First-principles data

TaTiPd4Zn2 (Cmmm) / DFT-PBEsol (remark: doubtful: it relaxed to a cell whose proportions differ from the given one's by over 8%) / magnetization M: 0.1 μB/atom
trigonal ordered VS₁.₂₅Te₀.₇₅ (P3m1, no. 156) / r²SCAN+D3(BJ) (remark: without LO-TO splitting) / top zone-centre optical mode: 366 cm⁻¹
tetragonal ZrCoSi (P4/nmm, no. 129) / HSE12s / calculated band gap E_g: 0.0 eV
tetragonal InB₃P₄ (P4̄m2, no. 115) / DFT-PBEsol / atomic volume: 14 Å^3/atom
tetragonal SrTiSb (I4/mmm, no. 139), with the lattice vectors of SrScSb / MACE-MPA-0 (machine-learned potential) (remark: without LO-TO splitting) / top zone-centre optical mode: 140 cm⁻¹
monoclinic ordered Mg₀.₂₅Zn₀.₇₅S₀.₅Se₀.₂₅Te₀.₂₅ (Pm, no. 6) / PET-OMat-S (machine-learned potential) / G_H: 23.28 GPa / E_Hill: 60.90 GPa / maximum zone-centre phonon frequency ω_max of the modelled cell: 359.1 cm⁻¹ / mixing energy relative to Zn₄S₂SeTe and Mg₄S₂SeTe in the Pm structure: 36.53 meV/atom / Poisson's ratio (Hill): 0.308 / longitudinal acoustic velocity (polycrystalline average): 4.451 km s⁻¹
tetragonal SiO₂ (I4̄2d, no. 122) / r²SCAN+D3(BJ) / wavenumber of the lowest-lying optical phonon at the Brillouin zone centre (negative if imaginary): 154.5 cm⁻¹ / direction-averaged optical dielectric constant: 2.184 / long-wavelength index of refraction (isotropic average): 1.478 / birefringence Δn (n_e − n_o): 0.005; vs measured: SiO2 (amorphous): electronic permittivity = 2.13 (293 K, square of refractive index); SiO2 (amorphous, fused silica): refractive index = 1.45 (visible); SiO2 (quartz, P3121): size of the birefringence = 0.009 (approximate value)
SrYPt2Ga2 (P-3m1) / DFT-PBEsol (remark: without LO-TO splitting) / top zone-centre optical mode: 210 cm⁻¹